Simulation summary

Compound & Case & Functional & Remark & N 1s binding energy (referenced to the vacuum level of the adsorbate-free surface, calibrated to one measured line) [eV] & Nitrogen 1s core-electron binding energy shift (ΔCEBE) from the same level in the substrate [eV] \\
\hline
(0001) surface of β-Si3N4 with NH2 and NH coverages of 6.0 and 6.0 nm⁻² & surface N atom (bonded to 2 H and Si, and to Al of the adsorbate; donating an H bond to N; level with the adsorbate-free surface's top heavy atom; one of 2 alike) beside the adsorbed product of the step N-H* + AlMe3 → N-AlMe2* + CH4, surface concentration Γ = 0.67 nm⁻² & HSE06 ΔSCF on r2SCAN+rVV10 geometries & its lab check passed, but had no case like this; the product may have lower forms & 402.59 & 2.15 \\